Calculated properties

With HSE, we obtain for tetragonal AsLi2S4Tl in I-42m a heat of formation of -0.73 eV atom⁻¹. Calculations on rhombohedral O6PbSc2Sn in R3 with optB88-vdW (remark: doubtful: it includes the strain energy of another functional's geometry) yield a heat of formation of -2.73 eV atom⁻¹. Calculations on tetragonal AsNb2 in I4/mmm with r²SCAN yield a heat of formation of -0.51 eV atom⁻¹. With rMS-RPBEl, we obtain for monoclinic GaN6Sc5 in P2/m (remark: doubtful: it includes the strain energy of another functional's geometry) a heat of formation of -1.46 eV atom⁻¹. Calculations on TaMo2 in P4/nmm with r²SCAN yield a bulk resistivity × MFP, c direction of 13.25 10⁻¹⁶ Ω m². Calculations on rhombohedral Ge7S3Se4 in R3m with HSE yield a calculated Eg (direct) of 0.807 eV and a harmonic average of the effective mass of holes over crystal directions of 0.436 m_0. Calculations on cubic CdInPdRu in F-43m with HSE yield a calculated VBM–CBM gap of 0.00 eV. Calculations on Ti2Rh4SiGe in Cmmm with SevenNet-0 (machine-learned potential) yield an atomic volume of 14.3 Å3/atom. With LDA, we obtain for orthorhombic Al2As3B3Sb2 in Imm2 an average DOS within approximately ±0.2 eV of the Fermi level of 0.104 states/eV per atom. Calculations on monoclinic MgO16W4Zn3 in P2 with LMBJ yield a calculated VBM–CBM gap of 4.19 eV. Calculations on K2AsOF5 in I4mm with HSE yield an atomic volume of 16.1 Å3/atom. With LDA, we obtain for cubic CaF6Ge in Fm-3m (at 4 GPa) a calculated VBM–CBM gap of 6.66 eV. With LDA, we obtain for orthorhombic GeO8PbSi2 in Immm a heat of formation of -2.17 eV atom⁻¹. Calculations on trigonal CGe3Pb4 in P3m1 with HISS yield a calculated VBM–CBM gap of 0.00 eV. Calculations on BaSrAuAs in F-43m with rSCAN yield an atomic volume of 30.0 Å3/atom. Calculations on orthorhombic Fe2MnPb3 in Cmmm with HSE03 yield an average DOS within approximately ±0.2 eV of the Fermi level of 0.373 states/eV per atom, a spin polarization ratio near the Fermi energy of -14.45 % and a highest spin magnetic moment among all atomic sites of 4.141 Bohr magnetons. Calculations on cubic CoMnSnTi in F-43m ((001)-plane biaxial strain: +1.5%) with LDA yield an average DOS within approximately ±0.2 eV of the Fermi level of 0.315 states/eV per atom, a Fermi velocity averaged over the Fermi surface of 1.610 10⁵ m/s, an elastic strain energy of 6.395 meV per atom and a mean in-plane normal stress in the tension-positive convention of 5.515 GPa. With optB86b-vdW, we obtain for hexagonal BCu3Mg in P6_3/mmc an atomic volume of 12.0 Å3/atom. Calculations on KCdF2Br in P4/mmm with SCAN+rVV10 yield an atomic volume of 21.5 Å3/atom. With HSE, we obtain for trigonal lithium indium ditelluride in P-3m1 (uniaxial strain ε = +0.75% along [11-20]) a calculated Eg (direct) of 1.512 eV, an elastic strain energy of 0.234 meV per atom and a σ (uniaxial, tension positive) of 0.368 GPa. In experiments on unstrained LiInTe2 (chalcopyrite, I-42d), the band gap is 1.46 eV. With TPSS, we obtain for tetragonal Ir2Si2Sr in I4/mmm a heat of formation of -0.85 eV atom⁻¹. Calculations on hexagonal CuNbPt in P-6m2 with r²SCAN yield a ρλ figure of merit for basal-plane transport of 9.118 10⁻¹⁶ Ω m² and a bulk resistivity × MFP, c direction of 6.025 10⁻¹⁶ Ω m². Calculations on SnGeTe3 in P-31m with rVV10 yield a bulk modulus B of 30 GPa. Calculations on tetragonal Ca2CuIn in P4/mmm (lattice fixed to that of Ca2AgIn) with HSE yield an average DOS within approximately ±0.2 eV of the Fermi level of 0.586 states/eV per atom.